DFT results

NiGe2SeTe2 (I4/mmm, tetragonal); PBEsol+DMFT (remark: not the ground state); largest lasting moment of a d shell in the paramagnet: 0.757 μB; largest instantaneous moment of a d shell: 1.067 μB; mass enhancement of the quasiparticles: 3.348
MoCrPt6 (P4/mmm, tetragonal), +3% biaxial strain in the (100) plane; PBEsol+DMFT; largest lasting moment of a d shell in the paramagnet: 4.023 μB; largest instantaneous moment of a d shell: 4.160 μB
YNi2Ga (P63/mmc, hexagonal), -3% biaxial strain in the (0001) plane; PBEsol+DMFT; largest lasting moment of a d shell in the paramagnet: 0.038 μB; largest instantaneous moment of a d shell: 0.985 μB; mass enhancement of the quasiparticles: 1.144
Ti3MnPd4 (P4/mmm, tetragonal), -2.4% biaxial strain in the (001) plane; PBEsol+DMFT; largest lasting moment of a d shell in the paramagnet: 0.199 μB; largest instantaneous moment of a d shell: 1.866 μB; mass enhancement of the quasiparticles: 1.172
Zr4CrFe3 (P4/mmm, tetragonal); PBEsol+DMFT; largest lasting moment of a d shell in the paramagnet: 1.556 μB; largest instantaneous moment of a d shell: 2.481 μB; mass enhancement of the quasiparticles: 2.026
FeNi4 (I4/m, tetragonal); PBEsol+DMFT; largest lasting moment of a d shell in the paramagnet: 2.389 μB; largest instantaneous moment of a d shell: 2.665 μB
Nb2Co3Al3 (P4mm, tetragonal); PBEsol+DMFT; largest lasting moment of a d shell in the paramagnet: 0.227 μB; largest instantaneous moment of a d shell: 1.736 μB; mass enhancement of the quasiparticles: 1.376
Hf3Cr2C2N3 (R3m, rhombohedral); PBEsol+DMFT; largest lasting moment of a d shell in the paramagnet: 1.658 μB; largest instantaneous moment of a d shell: 2.408 μB
Mn3FePd4 (P2/m), -0.5% biaxial strain in the (001) plane; PBEsol+DMFT; largest lasting moment of a d shell in the paramagnet: 3.926 μB; largest instantaneous moment of a d shell: 4.017 μB
FeCo5Al4 (P4/mmm, tetragonal), at 10 GPa; PBEsol+DMFT; largest lasting moment of a d shell in the paramagnet: 2.447 μB; largest instantaneous moment of a d shell: 2.694 μB
FeNi5 (P-62m); PBEsol+DMFT; largest lasting moment of a d shell in the paramagnet: 2.515 μB; largest instantaneous moment of a d shell: 2.750 μB
L12-ordered CoPt3; PBEsol+DMFT; largest lasting moment of a d shell in the paramagnet: 1.673 μB; largest instantaneous moment of a d shell: 1.944 μB; mass enhancement of the quasiparticles: 3.480
Fe2Pt (C2/m, monoclinic), at 3 GPa; PBEsol+DMFT; largest lasting moment of a d shell in the paramagnet: 2.445 μB; largest instantaneous moment of a d shell: 2.721 μB
CrPt9Au2 (P4/mmm, tetragonal), on the lattice of CrPt9Cu2; PBEsol+DMFT; largest lasting moment of a d shell in the paramagnet: 2.790 μB; largest instantaneous moment of a d shell: 3.208 μB
Fe5Si (P-3m1), +0.5% biaxial strain in the (0001) plane; PBEsol+DMFT; largest lasting moment of a d shell in the paramagnet: 2.223 μB; largest instantaneous moment of a d shell: 2.541 μB
Nb3VAs4Te4 (C2), at 2 GPa; PBEsol+DMFT; largest lasting moment of a d shell in the paramagnet: 1.757 μB; largest instantaneous moment of a d shell: 2.424 μB
MoMnIrGe (F-43m, cubic), -1% uniaxial strain along [001]; PBEsol+DMFT; largest lasting moment of a d shell in the paramagnet: 2.727 μB; largest instantaneous moment of a d shell: 3.057 μB
Zr3NiGe2Si2 (Pmm2), at 20 GPa; PBEsol+DMFT; largest lasting moment of a d shell in the paramagnet: 0.030 μB; largest instantaneous moment of a d shell: 0.962 μB; mass enhancement of the quasiparticles: 1.024
L12 Fe3Ga (Pm-3m), -0.75% uniaxial strain along [111]; PBEsol+DMFT; largest lasting moment of a d shell in the paramagnet: 1.639 μB; largest instantaneous moment of a d shell: 2.248 μB
B2 CoSi, -4.5% biaxial strain in the (001) plane, other dimensions held; PBEsol+DMFT; largest lasting moment of a d shell in the paramagnet: 0.215 μB; largest instantaneous moment of a d shell: 1.280 μB; mass enhancement of the quasiparticles: 1.397
NbAuGa (P-6m2, hexagonal); PBEsol+DMFT; largest lasting moment of a d shell in the paramagnet: 0.182 μB; largest instantaneous moment of a d shell: 1.774 μB; mass enhancement of the quasiparticles: 1.158
Cr2NbWN4 (P3m1, trigonal), +0.8% biaxial strain in the (0001) plane; PBEsol+DMFT; largest lasting moment of a d shell in the paramagnet: 0.574 μB; largest instantaneous moment of a d shell: 2.027 μB; mass enhancement of the quasiparticles: 1.324
Na3Mn2BiO6 (C2, monoclinic); PBEsol+DMFT; largest lasting moment of a d shell in the paramagnet: 3.912 μB; largest instantaneous moment of a d shell: 3.983 μB
MnSn (C2/m, monoclinic); PBEsol+DMFT; largest lasting moment of a d shell in the paramagnet: 3.222 μB; largest instantaneous moment of a d shell: 3.439 μB
Mn4Co5 (I4/mmm), +1.2% uniaxial strain along [100]; PBEsol+DMFT; largest lasting moment of a d shell in the paramagnet: 3.433 μB; largest instantaneous moment of a d shell: 3.618 μB
VGe2 (P6222, hexagonal), -1% biaxial strain in the (0001) plane; PBEsol+DMFT; largest lasting moment of a d shell in the paramagnet: 0.298 μB; largest instantaneous moment of a d shell: 1.902 μB; mass enhancement of the quasiparticles: 1.296
RuCoCuAl (P4mm, tetragonal), +6.75% shear strain between [001] and [110]; PBEsol+DMFT; largest lasting moment of a d shell in the paramagnet: 0.503 μB; largest instantaneous moment of a d shell: 1.496 μB; mass enhancement of the quasiparticles: 1.585
BaCo2Ge (P63/mmc, hexagonal); PBEsol+DMFT; largest lasting moment of a d shell in the paramagnet: 0.634 μB; largest instantaneous moment of a d shell: 1.483 μB; mass enhancement of the quasiparticles: 2.134
Pd5Si (C2/m, monoclinic); PBEsol+DMFT; largest lasting moment of a d shell in the paramagnet: 0.021 μB; largest instantaneous moment of a d shell: 0.690 μB; mass enhancement of the quasiparticles: 1.051
Fe3Sn2 (R-3m, rhombohedral), +3% uniaxial strain along [0001]; PBEsol+DMFT; largest lasting moment of a d shell in the paramagnet: 1.571 μB; largest instantaneous moment of a d shell: 2.207 μB; mass enhancement of the quasiparticles: 3.901
VFePd4 (Cmmm), on the lattice of NbFePd4; PBEsol+DMFT; largest lasting moment of a d shell in the paramagnet: 2.418 μB; largest instantaneous moment of a d shell: 2.691 μB
MnNi5Ga4 (P4/mmm, tetragonal), at 10 GPa; PBEsol+DMFT; largest lasting moment of a d shell in the paramagnet: 3.491 μB; largest instantaneous moment of a d shell: 3.652 μB